Calculated properties

AlB5P5As (space group Pm), +2% uniaxial strain along [010], other dimensions held | AM05 | computed min. direct gap: 0.253 eV
ordered Sc0.75Al0.25N (space group Cmmm), biaxial ε∥ = -0.5%, (001) plane | r2SCAN | elastic strain energy: 0.979 meV per atom | mean in-plane stress (negative in compression): -2.555 GPa
NZr2 (space group I4_1/amd), biaxial ε∥ = +3%, (001) plane | mBEEF | mean density of states in a window of roughly ±0.2 eV centred on EF: 0.497 states/eV per atom | elastic strain energy: 28.61 meV per atom | mean in-plane stress (negative in compression): 8.852 GPa
ordered In0.6Al0.4As (space group Imm2), using the In3Al2P5 cell parameters | r2SCAN | mean NN distance: 2.428 Å | mean As-site bond distance (CN = 4): 2.483 Å